rev-vdW-DF2 with HSE06 band edges run on ceria (CeO2), Mo_{i} defect, atoms exchanged with reservoirs of the pure elements (remark: a lower state may be missing; not checked against measurements) finished: E_form (EF at midgap) = -0.74 eV, most stable charge state with the Fermi level at midgap = 2 e
r²SCAN with HSE06 band edges run on monoclinic B4C in No. 8, F_{i} defect, atoms exchanged with reservoirs of the pure elements (remark: a lower state may be missing; not checked against measurements) finished: E_form (EF at midgap) = 0.27 eV, most stable charge state with the Fermi level at midgap = 1 e